H_i in amorphous InGaZnO4 with a low mass density of 4.75 g/cm³ (number of atoms: 168, sample index: 3) was studied in r2SCAN + transition-state theory (remark: a learned potential made the glass; the activation energy is too high, to judge by measurements), where its log10 of the defect's diffusivity in cm²/s (charge +1, at 100 °C) equals -22.0, its log10 of the defect's diffusivity in cm²/s (charge +1, at 200 °C) equals -17.7, its log10 of the defect's diffusivity in cm²/s (charge +1, at 300 °C) equals -14.9 and its log10 of the defect's diffusivity in cm²/s (charge +1, at 400 °C) equals -12.8.